{"formula": "near-interface Ga vacancy, SiO₂ on the polar faces of Al₀.₂₅Ga₀.₇₅N", "case": "0.8 Å into the Al0.25Ga0.75N from interface 1, the metal face, (0001), of Al0.25Ga0.75N against SiO2, at a site bonded to 3 N + 1 O", "xc": "hybrid DFT (HSE06)", "remark": "one site in one model; the defect moves or rebonds away from this site; includes a wider rearrangement of the stack; not converged with the cell's size; this method missed its lab check; includes rebonding", "Franck–Condon (vertical) charge transition level, +3 → +2, above the Al₀.₂₅Ga₀.₇₅N valence band edge [eV]": 3.29, "relaxation energy after the vertical transition from charge +3 to +2 [eV]": 1.63, "Franck–Condon (vertical) charge transition level, +2 → +3, above the Al₀.₂₅Ga₀.₇₅N valence band edge [eV]": -0.34, "relaxation energy after the vertical transition from charge +2 to +3 [eV]": 2.01, "ΔQ between the relaxed geometries of charge states +3 and +2 [amu^½ Å]": 8.2}
{"formula": "F-43m CdTe host with iodine incorporated at 6.25% of the tellurium lattice positions (9.0×10²⁰ cm⁻³)", "case": "periodic dopant array, charge state q = 0, cell fixed to the undoped r2SCAN+rVV10 lattice, no SOC", "xc": "HSE06 on r2SCAN geometries", "remark": "this method missed its lab check; the sampled k-points may miss some valleys", "absorption-edge upshift ΔE (undoped host + jellium, same electron concentration n) [eV]": 1.288, "optical mass m_opt with the donors replaced by host atoms and jellium at the same free-electron count [mₑ]": 0.354, "unscreened plasma frequency of the undoped host with the same number of electrons in a jellium background [eV]": 1.88}
{"formula": "α-Al₂O₃(0001) (hydroxylated, bridging OH: 15.3 nm⁻²)", "case": "band of the torsion of OH bonded to Mo (mixed with the bend of OH bonded to two Al; antisymmetric Al-O stretch of OH bonded to two Al; one mode per cell) at the reacting site after the step O-MoF5* + H2O → O-MoF4(OH)* + HF (earlier: MoF6 binds at O-H and loses F as HF), slab model with a cell area of 1.4 nm²", "xc": "DFT (PBEsol)", "remark": "not checked against measurements; the product may have lower forms; less sure, as it couples to atoms that were held", "IR band intensity per simulation cell (electric field along the surface normal) [km/mol]": 0.9}
{"formula": "O_i near the a-La₂O₃/a-SiO₂ interface", "case": "3.3 Å into amorphous La₂O₃ from interface 1, bonded to 3 La + 1 O at charge 0 and to 4 La at charge -2, EF at the VBM of amorphous La₂O₃, vs O₂ molecules", "xc": "DFT (r2SCAN)", "remark": "one site in one model; the defect moves or rebonds away from this site; not checked against measurements", "E_f (q = -1) [eV]": 0.80}